Simulation summary

compound, space group, method, cell volume per atom [Å³/atom]
AgZn8Ga5, I-4, r²SCAN, 17